- Nb5Au (space group Cmmm, no. 65): SevenNet-l3i5 (machine-learned potential) volume 18 Å³/atom
- ordered Sc0.375In0.25Al0.375N (space group P2/m, no. 10): DFT-LDA calculated widest gap near the Fermi level 1.419 eV, calculated gap between filled and empty levels 1.419 eV
- Ta2MoMnRu2 (space group I4mm, no. 107): r²SCAN volume 15 Å³/atom
- ScZr3Ru4 (space group R-3m, no. 166), (10-10) facet, 6.6 Å thin film: vdW-DF-C09 density of states within about 0.2 eV of the Fermi level 0.769 states/eV per atom